First-principles data

Q: What does LAK give for Ru2B3 (P6_3/mmc, No. 194) (DFT-r2SCAN optimised crystal structure)?
A: The ballistic conductance per area (across the (0001) plane) is 0.354 ×10¹⁵ S/m², the ballistic conductance per area (across the (10-10) plane) is 0.502 ×10¹⁵ S/m², the ballistic conductance per area (across the (11-20) plane) is 0.533 ×10¹⁵ S/m² and the ballistic conductance per area (across the (10-11) plane) is 0.515 ×10¹⁵ S/m².